Task: estimate the r2SCAN result for the Y-Ni-Bi compound Y6Ni2Bi in Immm.
Answer: states at Fermi level with spin-orbit coupling 0.84 per eV per atom

Task: estimate the r2SCAN result for scandium iron silicide (ScFe6Si6) in P6/mmm.
Answer: reflectance (450 nm) 44 %, reflectance (550 nm) 50 %, reflectance (633 nm) 50 % and reflectance (650 nm) 50 %

Task: estimate the r2SCAN result for the Zr-Rh compound ZrRh2 in C2/m.
Answer: nearest neighbours (Zr–Rh) 2.73 Å

Q: What does r2SCAN+U+rVV10 give for CsRb2CuCl5 in I422?
A: The energy above hull is 10 meV/atom and the density is 3.30 g/cm³.

Q: What does r2SCAN give for the La-Pd-Ga compound La2Pd3Ga in Fmmm?
A: The reflectance (450 nm) is 47 %, the reflectance (550 nm) is 44 %, the reflectance (633 nm) is 49 % and the reflectance (650 nm) is 51 %.

Q: What does r2SCAN give for Ho3PON4 in I4/mcm?
A: The electron mass (in the ab plane) is 1.2 m_e and the electron mass (along c) is 0.73 m_e.

Task: estimate the r2SCAN+U result for Li2VO2F (lithium vanadium oxyfluoride) in C2/m.
Answer: volume 8.7 Å³/atom

Task: estimate the r2SCAN result for the Rh-Pd-Cu-Zn compound RhPdCuZn in F-43m.
Answer: mean Bader basin volume (Rh) 16.1 Å³, mean Bader basin volume (Pd) 15.7 Å³, mean Bader basin volume (Cu) 10.8 Å³ and mean Bader basin volume (Zn) 10.6 Å³

Q: What does r2SCAN give for GaVMo3S8 in R3m?
A: The nearest neighbours (Ga–S) is 2.28 Å, the nearest neighbours (V–S) is 2.30 Å and the nearest neighbours (Mo–S) is 2.33 Å.

Q: What does r2SCAN give for the Rh-Cu-Ga compound Rh4CuGa3 in R-3m?
A: The mean Bader charge (Rh) is -0.56 e, the mean Bader charge (Cu) is 0.23 e and the mean Bader charge (Ga) is 0.67 e.

Task: estimate the r2SCAN result for Sc3Cu2Zn9 in Immm.
Answer: states at the Fermi level 0.49 per eV per atom

Q: What does r2SCAN+U+rVV10 give for K2MoCl6 in C2/m?
A: The largest spin moment within a sphere is 1.43 μB.